According to r²SCAN+rVV10, CrRu5Al4 (space group P4/mmm) has an electronic density of states near the Fermi level (within about 0.2 eV) of 0.678 states/eV per atom, a spin polarisation of the electronic states near the Fermi level of 19.10 % and a max. atomic spin moment ms of 1.899 μ_B.

At the PBEsol level, a Mn substitutional on Si (Mn(Si)) (next to 6 Co and 3 Ti) in TiCoSi (space group P-62m) (1 out of 9) shows an electronic density of states near the Fermi level (within about 0.4 eV) of 0.773 states/eV per atom, a spin polarisation of the electronic states near the Fermi level of -1.04 %, a total spin moment ms of the cell of 2.254 μ_B and a max. atomic spin moment ms of 1.612 μ_B.

According to HSE06+D3, a nanosheet of In3GaTe2Se2 (space group Pm) (1 ML) has an average distance from each atom to its closest neighbor of 2.645 angstrom, a vertical distance between the top and bottom atoms of 5.567 angstrom, a lattice constant a of 4.103 angstrom and a lattice constant b of 7.111 angstrom.

At the r²SCAN+SOC level, the (100) surface of Cu8Ge (space group I4/mmm) (7.6 Å film) shows a WF of 4.50 eV.

At the r2SCAN level, CsCuCoS2(100) surface (space group I-4m2) (5.7-Å-thick slab) (remark: doubtful: it includes the strain energy of another functional's geometry) shows a γ_surf of 0.50 J m⁻².

At the LDA level, MgCd3HgSeTe4 (space group Cm) (remark: doubtful: it includes the strain energy of another functional's geometry) shows an E_form of -0.41 eV/atom.

According to PET-OMat-S (machine-learned potential), a neutral Cd antisite on the Sb site (Cd(Sb)) in CdSnAsSb (space group I2_12_12_1) (32-atom supercell, elemental reference states) has a formation enthalpy of 0.76 eV.

At the r2SCAN level, Ag5Sn (space group C2/m) shows an E_form of 0.02 eV/atom.

At the optB88-vdW level, Al4Zr2C5 (space group R-3m) shows an electronic density of states near the Fermi level (within about 0.4 eV) of 0.168 states/eV per atom.

According to rVV10, TaNbMoS5Se (space group P1) has an E_form of -1.03 eV/atom.

At the HSE06 level, the (001) surface of Tl2TeCl2Br4 (space group C2/m) (12.1 Å film) shows an EA of 3.91 eV.

At the LDA level, YRhGe(110) surface (space group Pnma) (9.1-Å-thick slab) (remark: doubtful: the cells may differ in a second way, such as a distortion that only some of them made, so their differences needn't come from the stated change) shows an electronic density of states near the Fermi level (within about 0.2 eV) of 0.753 states/eV per atom.

According to HSE06, Tl4ZrTe4 (space group C2/m) has a calculated widest DOS gap near the Fermi level EF of 0.873 eV and a calculated gap between the highest occupied and lowest unoccupied levels of 0.873 eV.

According to rVV10, a nanosheet of Cr2Se2ClI (space group Pmm2) (1 ML) (remark: doubtful) has a directional harmonic mean hole mass ⟨1/mh*⟩⁻¹ of 0.310 m₀.

According to TASK, a neutral Rb vacancy defect (Vac(Rb)) in Rb2MnHgCl6 (space group R-3) (30-site supercell) (remark: not the ground state) has a total spin moment ms of the cell of 13.99 μ_B and a max. atomic spin moment ms of 4.503 μ_B.

According to PBEsol, a Co substitutional on Zn (Co(Zn)) (site 2 of 3) in Sr2AuZn4Sn3 (space group C222) (1 out of 12) has a substitution energy E_sub of 0.56 eV.

According to PET-MAD-S 1.6 (machine-learned potential), ZrTaC (space group C2/m) has a V/N of 15.3 A^3/atom.

At the PET-OMAD-S (machine-learned potential) level, Pd4Ag5 (space group I4/mmm) shows an isotropic shear modulus μ (Hill approximation) of 45.64 GPa, a VRH-averaged elastic modulus E of 123.9 GPa, an elastic tensor component C11 of 219.1 GPa, an elastic tensor component C12 of 86.27 GPa, an elastic tensor component C13 of 129.8 GPa and an elastic tensor component C33 of 175.7 GPa.

At the PBEsol level, Pd substituting for Ta in D022 TaAl3 (space group I4/mmm) (1 in 9) shows an electronic density of states near the Fermi level (within about 0.4 eV) of 0.228 states/eV per atom.

At the HSE06 level, the (010) surface of Ba2ThCu2Se5 (space group C2/m) (6.3 Å film) shows a γ_surf of 0.75 J m⁻².

According to PBEsol, Co2Cu2Al(001) surface (space group I4/mmm) (14.2-Å-thick slab) has a magnetic moment per atom of 0.27 μB/atom.

According to MS-PBEl, BaMgBiH(11-20) surface (space group P3m1) (7.2-Å-thick slab) has an EA of 2.57 eV.

According to PBEsol, the (100) surface of Ag2CuSbSe4 (space group I-42m) (8.6 Å film) has a γ_surf of 0.48 J m⁻².

At the optB88-vdW level, a Sb substitutional on Hg (Sb(Hg)) (site 5 of 7) in Hg7Se2Te5 (space group P1) (1 out of 14) shows a calculated gap between the highest occupied and lowest unoccupied levels of 0.000 eV.